HfZrTa2V4Ge4 (space group I4mm) by BLYP => density of states within about 0.4 eV of the Fermi level 0.494 states/eV per atom
Sc2Au2ZnCu (space group I4/mmm) by GGA-PBEsol => density of states within about 0.4 eV of the Fermi level 0.314 states/eV per atom, shear modulus (Hill average) 50.52 GPa, Young's modulus (Hill average) 133.2 GPa, elastic constant C11 226.7 GPa, elastic constant C12 40.29 GPa, elastic constant C13 87.12 GPa